r²SCAN+U predicts that GaFeF5 (C2/m) has a mean electron mass of 0.52 m_e.

r²SCAN+rVV10 gives Sr8AsP3Cl4 (R-3m) a mean electron mass of 0.46 m_e.

r²SCAN+rVV10 gives Ba2GaTiTe5 (Cmc21) a mean electron mass of 0.43 m_e.

r²SCAN gives Hf7SiO16 (P-1) a mean electron mass of 4.40 m_e.